compound	space group	case	theory	S at carrier concentration 1e+18 cm⁻³ and T = 300 K [μV K⁻¹]	S at carrier concentration 1e+19 cm⁻³ and T = 300 K [μV K⁻¹]	S at carrier concentration 1e+20 cm⁻³ and T = 300 K [μV K⁻¹]
Cu2CdSiSe2S2	C2	electrons	r2SCAN + SOC	-265	-102	-29